Calculated properties

With DFT (r2SCAN), we obtain for Pt<sub>5</sub>AgP (platinum silver phosphide) (P4/mmm) (after r2SCAN structural relaxation) (remark: the lattice has imaginary phonons at 295 K in one or more functionals) a mean Fermi velocity v<sub>F</sub> of 5.56 ×10⁵ m/s.

Calculations on CaPtAs (calcium platinum arsenide) (I4<sub>1</sub>md) (after r2SCAN structural relaxation) with r2SCAN+SOC yield a mean Fermi velocity v<sub>F</sub> of 4.74 ×10⁵ m/s.

Calculations on LaAlGe (lanthanum aluminum germanide) (I4<sub>1</sub>md) (after r2SCAN structural relaxation) with r2SCAN+SOC yield a mean Fermi velocity v<sub>F</sub> of 4.48 ×10⁵ m/s.

With LAK, we obtain for BaGe3 (P63/mmc) (r2SCAN structure) a mean Fermi velocity v<sub>F</sub> of 12.0 ×10⁵ m/s.